Calculated properties

We ran r²SCAN on Cu2RbCl2I (P21/m) and found that its average distance d_avg from Rb to the 6 nearest atoms is 3.349 Å.